Computed values

r2SCAN run on monoclinic Sc2Li2Se3Te (C2) finished: electron effective mass = 1.16 m_e
r2SCAN run on Rb2Pt (Fm-3m) finished: electron effective mass = 0.63 m_e
PBEsol+D3(BJ) run on tetragonal Al2MgSe4 (P-42m) finished: electron effective mass = 0.25 m_e
PBEsol run on hexagonal AgNaTe (P6_3/mmc) (remark: doubtful: the gap is so narrow that the bands may be inverted) finished: electron effective mass = 0.03 m_e
HISS+SOC run on tetragonal HgCdMg2Te4 (I-4) finished: electron effective mass = 0.15 m_e
PBEsol run on rhombohedral AlSc2K3Sb3H3 (R3) finished: electron effective mass = 1.01 m_e
r2SCAN+D4+SOC run on tetragonal Cu2AgPSe4 (I-42m) finished: electron effective mass = 0.09 m_e
r2SCAN+D4 run on orthorhombic Zn3MgS3Te (Pmn2_1) finished: electron effective mass = 0.20 m_e
rVV10 run on tetragonal Bi3LuO4Br4 (I4mm) finished: electron effective mass = 0.29 m_e
AK13 run on rhombohedral AlAuS2 (R-3m) finished: electron effective mass = 0.32 m_e
PBEsol+D3 run on orthorhombic SnBa2S4 (Ama2) finished: electron effective mass = 0.43 m_e
r2SCAN+D4 run on trigonal InHgCsCl6 (P312) finished: electron effective mass = 0.76 m_e